Calculated properties

We ran DFT (PBEsol) on AlFe3Er2 (space group R-3m) and found that its highest spin polarisation of the phonon-limited conductivity along any direction is 0.00 %, its absolute value of the average spin polarisation of the phonon-limited current is 0.00 % and its intrinsic (phonon-limited) resistivity along the easy transport direction at 300 K is 52.17 μΩ-cm.